compound & space group & system & functional & remark & substitution energy E$_{sub}$ [eV] \\
\hline
chalcopyrite InCuTe$_2$ & - & point defect Sb$_{\mathrm{In}}$, 1 in every 8 substituted & DFT (PBEsol) & - & 1.5 \\
Al$_2$Ni$_3$Ca & P6/mmm & point defect Sr$_{\mathrm{Ca}}$, 1 in every 6 substituted & vdW-DF3-opt2 & doubtful: it includes the strain energy of another functional's geometry & 0.5 \\
MoTiV$_2$O$_8$ & Cmm2 & point defect N$_{\mathrm{O}}$ (site 3 of 4), 1 in every 16 substituted & r²SCAN+D3(BJ)-ATM & doubtful: it includes the strain energy of another functional's geometry & 3.4 \\
Al$_5$RhLa & P4/mmm & point defect Zn$_{\mathrm{Al}}$ (3-fold site), 1 in every 20 substituted & DFT (PBEsol) & - & 0.5 \\
rock-salt ScS & - & point defect Sn$_{\mathrm{Sc}}$, 1 in every 16 substituted & PET-OMat-S (machine-learned potential) & - & 4.1 \\
zinc-blende InN & - & point defect Au$_{\mathrm{In}}$, 1 in every 27 substituted & MACE-MPA-0 (machine-learned potential) & - & 3.6 \\
C54 TiSi$_2$ & Fddd & point defect Pb$_{\mathrm{Si}}$, 1 in every 24 substituted & r2SCAN meta-GGA & - & 2.5 \\
Ga4PAs3 & Pm & Te substituting for As (site 5 of 6), 1 in 12 & r²SCAN+rVV10+SOC & doubtful: it includes the strain energy of another functional's geometry & 1.4 \\
In2Ge2O7 & Fd-3m & Rh substituting for In, 1 in 8 & AM05 & doubtful: it includes the strain energy of another functional's geometry & 4.1 \\
W$_5$Ta$_4$ & I4/mmm & point defect Nb$_{\mathrm{W}}$ (next to 8 W), 1 in every 15 substituted & DFT-LDA & doubtful: it includes the strain energy of another functional's geometry & 0.1 \\
beta-MoB2 & R-3m & Zr substituting for Mo, 1 in 8 & AM05 & doubtful: it includes the strain energy of another functional's geometry & -0.4 \\
BiTlLiCs & R3m & point defect Sb$_{\mathrm{Bi}}$, 1 in every 8 substituted & MACE-MPA-0 (machine-learned potential) & - & -0.2 \\